Calculated properties

When t-phase ZrO$_{2}$ (space group P42/nmc) with 12.5 cation% Sc and 6.25 cation% W (stress-free, one quasi-random Zr26Sc4W2O64 cell) is calculated with r2SCAN (remark: the same calculation in r2SCAN+rVV10 missed its lab check; the tetragonal cell is distorted, and is tetragonal only on average), the mean static k value at fixed strain is 49.6, the lowest eigenvalue of the clamped static dielectric tensor is 22.1, the intermediate principal component of the static permittivity tensor (clamped) is 52.0 and the maximum principal value of the clamped static dielectric tensor (constant strain) is 74.6.
We ran r²SCAN+rVV10 with PBEsol's Born charges and ε∞ on a superlattice of alternating (100) layers of anatase TiO$_{2}$ and SiO$_{2}$ (2 and 1 cation planes in turn, stress-free, space group P1, the ideal anatase cell's axes, single domain at 0 K and fixed strain) (remark: this method missed its lab check) and found that its orientationally averaged static dielectric constant is 27.2, its static k value (out of plane) is 27.0, its static κ along the a axis is 27.0, its ε$_{b}$(0) is 33.6 and its ε$_{c}$(0) is 21.1.
We ran PBEsol on tetragonal (P42/nmc) ZrO$_{2}$ co-doped with Y on 3.12% and Gd on 3.12% of the cation sites, with compensating vacancies on 1.56% of the O sites (stress-free, one quasi-random Zr30YGdO63 cell) (remark: the same calculation in r2SCAN+rVV10 missed its lab check) and found that its mean static k value at fixed strain is 43.6, its lowest eigenvalue of the clamped static dielectric tensor is 22.7, its intermediate principal component of the static permittivity tensor (clamped) is 53.1 and its maximum principal value of the clamped static dielectric tensor (constant strain) is 55.0.
We ran LDA on monoclinic (P21/c) Hf0.5Zr0.5O2 with Al on 3.12% of the cation sites and P on 3.12% of the cation sites (stress-free, one quasi-random Hf15Zr15AlPO64 cell) and found that its mean static k value at fixed strain is 18.1, its lowest eigenvalue of the clamped static dielectric tensor is 15.3, its intermediate principal component of the static permittivity tensor (clamped) is 18.6 and its maximum principal value of the clamped static dielectric tensor (constant strain) is 20.4.
When BaTiO$_{3}$ (perovskite, 8 f.u.) with 1 Mg-for-Ti and 1 W-for-Ti substitutions (lowest arrangement found, stress-free, space group Cm, pseudocubic axes a ≤ b ≤ c, single domain at 0 K and fixed strain) is calculated with PBEsol (remark: the same calculation in r2SCAN+rVV10 missed its lab check; the cell is polar, so this may be a frozen ferroelectric's response), the orientationally averaged static dielectric constant is 79.6, the static κ along the a axis is 100, the ε$_{b}$(0) is 100 and the ε$_{c}$(0) is 38.7.
We ran LDA on perovskite BaTiO3 with 1 K for Ba and 1 Ta for Ti in 8 formula units (one quasi-random cell, stress-free, space group Cm, pseudocubic axes a ≤ b ≤ c, single domain at 0 K and fixed strain) (remark: the same calculation in r2SCAN+rVV10 missed its lab check; the cell is polar, so this may be a frozen ferroelectric's response) and found that its orientationally averaged static dielectric constant is 69.4, its static κ along the a axis is 71.4, its ε$_{b}$(0) is 71.4 and its ε$_{c}$(0) is 65.3.
When tetragonal (P42/nmc) HfO2 with V on 12.5% of the cation sites and N on 6.25% of the anion sites (stress-free, one quasi-random Hf28V4O60N4 cell) is calculated with HSE06 (remark: the same calculation in r2SCAN+rVV10 missed its lab check; the tetragonal cell is distorted, and is tetragonal only on average), the mean static k value at fixed strain is 34.8, the lowest eigenvalue of the clamped static dielectric tensor is 19.5, the intermediate principal component of the static permittivity tensor (clamped) is 37.4 and the maximum principal value of the clamped static dielectric tensor (constant strain) is 47.4.
We ran PBEsol on rock-salt CaO with 8 Zn for Ca in 16 formula units (one quasi-random cell, stress-free, space group P1, pseudocubic axes a ≤ b ≤ c, single domain at 0 K and fixed strain) (remark: the same calculation in r2SCAN+rVV10 missed its lab check) and found that its orientationally averaged static dielectric constant is 19.9, its static κ along the a axis is 18.4, its ε$_{b}$(0) is 21.7 and its ε$_{c}$(0) is 19.6.